NaVO₅As (space group P2₁/c) by r2SCAN → calculated smallest direct gap 1.12 eV
SnPbCa₂Te₄ (space group P4/mmm) by HSE06 → calculated smallest direct gap 0.79 eV
scheelite-type ZnSrF₄ by PBE → calculated smallest direct gap 5.09 eV
HgCuSi₃As₅ (space group P1) by HSE06 → calculated smallest direct gap 1.09 eV
ReTaLa₂N₆ (space group R3) by HSE06 → calculated smallest direct gap 1.83 eV
ReTl₂Cl₆ (space group Fm3̄m) by HSE06 → calculated smallest direct gap 3.04 eV
AlCaLiF₆ (space group P312) by r2SCANh → calculated smallest direct gap 10.04 eV, ρ_calc 3.02 g/cm³, energy relative to competing phases -19 meV atom⁻¹; vs experiment: AlCaLiF6 (Li2ZrF6 type, P-31c): band gap 12.65 eV; AlCaLiF6 (trigonal, P-31c): density 2.99 g/cm³ (300 K)
Ti₂Sc₂O₅Se₂ (space group I4/mmm) by HSE06 → calculated smallest direct gap 1.37 eV, ρ_calc 4.05 g/cm³, energy relative to competing phases 72 meV atom⁻¹
K2MoO4 (space group C2/m) by HSE06 → calculated smallest direct gap 6.03 eV
DyCsSe₂ (space group P6₃/mmc) by HSE06 (remark: 4f levels left out) → calculated smallest direct gap 3.36 eV
CoLiCl₄ (space group P2/c) by HSE06 → calculated smallest direct gap 2.72 eV
Fe₅AgO₈ (space group F4̄3m) by r2SCAN+U → calculated smallest direct gap 0.94 eV